First-principles data

We ran rev-vdW-DF2 on an isolated Mg atom adsorbed on a bare, distorted cubic TaN(100) slab (remark: a soft, vacancy-free slab, unlike the real crystal) and found that its minimum adatom–N distance at the TS of the lowest-barrier hop is 2.87 Å, its saddle-point height over the outermost atom of the clean surface, lowest-energy hopping path is 2.05 Å, its Bader charge in the transition state (TS) of the easiest hop is 0.57 e and its magnitude of the adatom's Hirshfeld magnetic moment (spin only) at the easiest hop's transition state is 0.00 μ_B.